1. SrMg4 (I4/m): HSE06 electronic DOS in a window of about ±0.2 eV centered on the Fermi energy 0.402 states/eV per atom
2. BaCaSb (P4/nmm), (101) surface plane, slab thickness = 12.9 Å: r2SCAN+SOC vacuum work function 3.16 eV